| Crystal | Symmetry | Case | Method | Result | measured |
|---|---|---|---|---|---|
| cubic SnFeRuZr(110) | No. 216 | 8.9 Å thick layer | DFT-PBEsol | magnetic moment 0.2 μB/atom | - |
| monoclinic Mo₄P₃As₅ | No. 8 | - | v2-sregTM | density of states within about 0.4 eV of the Fermi level 0.343 states/eV per atom | - |
| monoclinic Ga₅InMg₆ | No. 12 | - | DFT-r2SCAN | shortest distance between two atoms 2.862 Å | - |
| monoclinic Pb₂SSe | No. 6 | point defect Te_S (site 1 of 3), substituted fraction x = 1/12 | DFT-HSE06 | substitution energy 0.3 eV | - |
| tetragonal Al₂Rh₄FeMn | No. 123 | point defect Mg_Mn, substituted fraction x = 1/4 | DFT-PBEsol | substitution energy -0.8 eV | - |
| orthorhombic WP₂ | No. 36 | point defect Cu_W, substituted fraction x = 1/12 | DFT-PBEsol | substitution energy 2.6 eV | - |
| SnS | P212121 | (010) surface, 14.8 Å film | DFT-PBEsol | ionization potential 4.9 eV | SnS (Pnma): ionisation energy 4.71 eV (single crystal, 300 K, XPS) |
| trigonal IrLaSbO₆ | No. 149 | - | DFT (LDA) | density of states within about 0.4 eV of the Fermi level 0.525 states/eV per atom; spin polarisation near the Fermi level -31.57 %; largest spin moment on one atom 0.635 μB | - |